Computed values

amorphous TiO2 with 4.1 OH per nm², reaction C2H3O2* + H2 → AcOH + H* at a full inhibitor layer of acetic acid (bound by AcOH + OH* → C2H3O2* + H2O; 4.1 per nm²), 1.46 nm² cell; r²SCAN+rVV10 (remark: one patch of a glass that a learned potential made); d(H–Ti) of the new bond in the product: 1.71 Å